We ran DD-PBE0 on HSE06 geometries on a germanium-for-hafnium substitution in HfSiO$_{4}$ (space group I4$_{1}$/amd) (charge -1, spin 1/2, about C2v symmetry, nucleus: Hf with 8 O at 2.10 to 2.26 Å, 6.59 Å from the atom with the most spin, mean of 4 alike) (remark: this charge is never the stable one; the isotropic part lacks core polarization) and found that its ¹⁷⁷Hf isotropic hyperfine parameter a$_{iso}$ is 2.94 MHz and its dipolar ¹⁷⁷Hf hyperfine coupling constant T (A∥ = a$_{iso}$ + 2T) is 0.19 MHz.

We ran r2SCAN on HSE06 geometries on a hafnium self-interstitial in monoclinic HfO$_{2}$ (charge +1, spin 1/2, about C1 symmetry, nucleus: Hf with 7 O at 2.04 to 2.25 Å, 5.26 Å from the atom with the most spin) (remark: hardly checked against measurements for such a metal; the orbital term is left out, and may be large; the isotropic part lacks core polarization) and found that its ¹⁷⁷Hf isotropic hyperfine parameter a$_{iso}$ is 13.1 MHz and its dipolar ¹⁷⁷Hf hyperfine coupling constant T (A∥ = a$_{iso}$ + 2T) is 0.46 MHz.

When an aluminum-for-zirconium substitution in ordered Hf$_{0.5}$Zr$_{0.5}$O$_{2}$ (space group Pc) (polar orthorhombic phase, Hf and Zr in alternate (001) planes, charge 0, spin 1/2, about C1 symmetry, nucleus: Hf with 7 O at 2.01 to 2.35 Å, 2.35 Å from the atom with the most spin) is calculated with DD-PBE0 on HSE06 geometries (remark: a lower, rearranged state exists; the isotropic part lacks core polarization), the ¹⁷⁷Hf isotropic hyperfine parameter a$_{iso}$ is -9.30 MHz and the dipolar ¹⁷⁷Hf hyperfine coupling constant T (A∥ = a$_{iso}$ + 2T) is -0.13 MHz.